First-principles data

In4Se3S in P3m1, no. 156
functional: PBE0
theoretical direct gap Eg,dir: 1.769 eV

NbInC2 in P63mc, no. 186
functional: GGA-PBEsol
theoretical direct gap Eg,dir: 0.957 eV

PtTiS4 in P2/m, no. 10
functional: r²SCAN+rVV10
theoretical direct gap Eg,dir: 0.801 eV

rock-salt zinc(II) oxide, +1% biaxial strain in the (111) plane
functional: PBE0@PBE
theoretical direct gap Eg,dir: 3.871 eV
experiment: unstrained ZnO (P63mc): band gap = 3.4 eV (0 K)

cubic aluminium phosphide
functional: GW (G0W0@PBEsol)
theoretical direct gap Eg,dir: 3.962 eV
experiment: smallest direct gap = 3.62 eV (zincblende, 300 K, excitonic gap, photoluminescence)

PbHfSr2O6 in I4/m, no. 87, on the lattice of Sr2HfRuO6
functional: HSE
theoretical direct gap Eg,dir: 4.994 eV

PbSnSSe in Pm, no. 6, -2.25% uniaxial strain along [010], other dimensions held
functional: B3PW91
theoretical direct gap Eg,dir: 1.727 eV

ZrCdO2Br2 in P4mm, no. 99
functional: vdW-DF-cx
theoretical direct gap Eg,dir: 1.217 eV

SrCd2As2 in P-3m1, +1.2% biaxial strain in the (0001) plane
functional: revPBE
theoretical direct gap Eg,dir: 0.321 eV

Li4BaN2 in I41/amd, +1% biaxial strain in the (110) plane
functional: GGA-PBEsol
theoretical direct gap Eg,dir: 0.997 eV

Si2GeO6 in C222, no. 21
functional: BLYP
theoretical direct gap Eg,dir: 4.776 eV

bismuthyl chloride in Pnma, no. 62
functional: PBE0@PBE
theoretical direct gap Eg,dir: 5.104 eV
experiment: BiOCl (P4/nmm): smallest direct gap = 3.5 eV (298 K, optical absorption)